{"formula": "bare Ru(0001)", "case": "reaction HfCl4 → HfCl3* + Cl* at a full inhibitor layer of butylphosphonic acid (bound by BuPO3H2 → PC4H10O3* + ½ H2; 5.7 per nm²), less one molecule per cell,, 1.57 nm² cell", "xc": "r2SCAN+rVV10", "remark": "the inhibitors move aside, over an unknown barrier; the reference layer relaxed to a lower form", "Bader charge of the reacting Ru atom at the transition state [e]": 0.07, "Bader charge of the reacting Hf atom at the transition state [e]": 2.57, "Bader charge of the reacting Cl atom at the transition state [e]": -0.57}